Computed values

crystal	symmetry	system	measured	theory	result
orthorhombic InGaAlN3	#36	-	-	PET-MAD-S 1.6 (machine-learned potential)	E_f -0.78 eV per atom
high-temperature Ru2Ge3	-	+1.5% biaxial strain in the (001) plane	unstrained Ru2Ge3 (high-temperature, P-4c2): band gap 0.34 eV (thermal gap)	mBJ	calculated electronic band gap 0.23 eV
PdCoO2 delafossite	-	+1.5% uniaxial strain along [1-100], other dimensions held	-	mTASK	DOS within ~0.2 eV of E_F 0.115 states/eV per atom
Al4N3P	Cm	+0.75% shear strain between [010] and [100]	-	HSE06 hybrid DFT	calculated minimum direct band gap 1.300 eV; E_strain 0.201 meV atom⁻¹; shear stress component 0.685 GPa